Task: estimate the r2SCAN+D3(BJ)-ATM result for Al_Se[0] in tetragonal CuAlSe2 (P4_2/m) (relative to the pure elements, supercell of 32 atoms).
Answer: formation enthalpy 3.40 eV

Q: What does r2SCAN give for Ti_Fe[0] in tetragonal Ti2Fe2Rh2GaAl (P-4m2) (relative to the pure elements, supercell of 32 atoms) (remark: doubtful)?
A: The formation enthalpy is 0.64 eV.

Q: What does r2SCAN give for a neutral Ti-on-Hf antisite in HfTiN2 (P63/mmc) (32-atom cell, from the pure elements) (remark: doubtful)?
A: The formation enthalpy is 0.12 eV.

Task: estimate the r2SCAN result for Fe_Y[0] in rhombohedral LaY2Fe9 (R-3m) (relative to the pure elements, supercell of 36 atoms) (remark: doubtful: it includes the strain energy of another functional's geometry).
Answer: formation enthalpy -0.17 eV

Task: estimate the r2SCAN result for V_Mo[0] (site 1 of 2) in orthorhombic Ta4WMo3 (Pmmm) (relative to the pure elements, supercell of 32 atoms).
Answer: formation enthalpy 3.57 eV

Q: What does HSE06 give for Sr_i[0] in triclinic SrLaGa2 (P-1) (relative to the pure elements, supercell of 32 atoms) (remark: doubtful: it includes the strain energy of another functional's geometry)?
A: The formation enthalpy is 2.17 eV.

Task: estimate the PBEsol result for V_Ca[0] in tetragonal Ca2Zn7Ga (P-4m2) (relative to the pure elements, supercell of 30 atoms).
Answer: formation enthalpy 3.18 eV

Q: What does r2SCAN+D3(BJ)-ATM give for V_Ti[0] (next to 4 Ti and 12 Zn) in trigonal ZrTi3Zn8 (P3m1) (relative to the pure elements, supercell of 36 atoms)?
A: The formation enthalpy is 2.61 eV.

Task: estimate the r2SCAN+D3(BJ)-ATM result for S_Sn[0] in trigonal SnZrNb2S8 (P3m1) (relative to the pure elements, supercell of 48 atoms).
Answer: formation enthalpy 3.04 eV

Q: What does HSE06 give for V_N[0] (site 3 of 3) in monoclinic YSc3In2N6 (C2) (relative to the pure elements, supercell of 36 atoms) (remark: doubtful: it includes the strain energy of another functional's geometry)?
A: The formation enthalpy is 3.37 eV.

Q: What does HSE06+D3(BJ) give for a neutral Se vacancy (site 1 of 3) in TiSn3S5Se3 (P1) (24-atom cell, from the pure elements) (remark: doubtful: it includes the strain energy of another functional's geometry)?
A: The formation enthalpy is 1.66 eV.

Q: What does PBEsol give for V_Au[0] in tetragonal Pd5AuCu2 (I4/mmm) (relative to the pure elements, supercell of 32 atoms)?
A: The formation enthalpy is 1.58 eV.